Calculated properties

formula  space group  case  functional  remark  reciprocal of the direction-averaged inverse hole effective mass [m_e]
TaCoSi  F-43m  -  r²SCAN+rVV10  doubtful  0.671
C5H12Cl2N4OZn  P-1  at 1.5 GPa  r²SCAN+D3(BJ)  doubtful: two programs disagree under rVV10  4.612